Task: estimate the r2SCAN result for ScIr (space group Pm-3m) (using the LuIr cell parameters).
Answer: average nearest-neighbor distance 2.895 angstrom and average nearest-neighbor distance at the 8-coordinate Sc site 2.895 angstrom

Task: estimate the PBEsol result for Ni3Sn2Bi2 (space group Cm) (-1% biaxial strain in the (010) plane).
Answer: V/N 18.7 A^3/atom

Q: What does PBEsol give for SnHf3Se8 (space group P-4)?
A: The harmonic average of the effective mass of holes over crystal directions is 1.364 m_e.

Task: estimate the LDA result for HfNb (space group R-3m) (using the TiNb cell parameters).
Answer: DOS within ~0.2 eV of EF 1.301 states/eV per atom and mean Fermi speed 5.414 10⁵ m/s

Q: What does LDA (VWN) give for Al2PdAu (space group Fm-3m)?
A: The DOS within ~0.2 eV of EF is 0.207 states/eV per atom and the mean Fermi speed is 12.47 10⁵ m/s.

Task: estimate the PBEsol result for wurtzite CdS (space group P63mc) (-0.8% uniaxial strain along [11-20]) (remark: doubtful).
Answer: average high-frequency dielectric constant 6.285 and direction-averaged n(0) 2.507
In the lab, unstrained CdS (P63mc) shows an electronic permittivity of 5.23. In the lab, unstrained CdS (greenockite, P63mc) shows a refractive index of 2.506 (at 589 nm, anisotropic crystal).

Task: estimate the WC result for InSe (space group I4/mcm).
Answer: V/N 26.7 A^3/atom

Task: estimate the LDA (VWN) result for MnRhIn2 (space group Fm-3m) (at p = 3 GPa).
Answer: DOS within ~0.2 eV of EF 0.909 states/eV per atom, mean Fermi speed 3.315 10⁵ m/s, degree of spin polarisation around EF -47.12 % and maximum local spin moment 3.383 μ_B

Q: What does PBEsol give for BaCa2S3 (space group P-3m1)?
A: The static dielectric constant ε0 is 13.1.

Task: estimate the PBEsol result for SrHfS3 (space group P4mm).
Answer: conduction-band effective mass 0.23 m_e

Q: What does PBE give for cubic AlSb (remark: doubtful)?
A: The static dielectric constant ε0 is 13.5.
Measurements on it find a static permittivity of 11 (zincblende).

Q: What does PBEsol give for Hf2Au3Al3 (space group Amm2)?
A: The V/N is 17.3 A^3/atom.

Q: What does PBE+D3(BJ) give for In4Te2SeS (space group P3m1)?
A: The length of lattice vector a is 4.148 angstrom, the unit-cell parameter c is 16.95 angstrom, the theoretical density is 5.428 g/cm³, the average nearest-neighbor distance is 2.722 angstrom, the shortest Se–X distance (X in the first shell) is 2.689 angstrom and the maximum first-shell bond length around selenium is 2.689 angstrom.

Q: What does HSEsol give for Al6As5Sb (space group P1) (using the Ga6As5Sb cell parameters)?
A: The computed band gap is 1.82 eV.

Q: What does SevenNet-0 (machine-learned potential) give for SrZrC4 (space group C2/m)?
A: The V/N is 14.3 A^3/atom.

Q: What does PBE give for Ta2NbVO10 (space group Pm) (+0.75% axial strain in the [001] direction)?
A: The strain energy is 0.442 meV per atom and the applied uniaxial stress (σ > 0 for tension) is 1.462 GPa.